First-principles data

Crystal; Space group; Case; Theory; Calculated smallest direct gap [eV]
In5NP3As; Cm; (010) surface, 4.0 Å film; DFT (PBEsol); 1.792
SrCaNCl; R3m; -; DFT (PBEsol); 1.990
silver tantalate (AgTaO3); P4/mbm; (100) facet, 11.0 Å film; r2SCAN+rVV10; 2.821
RuSbAs; P21/c; -; GLLB-SC; 0.585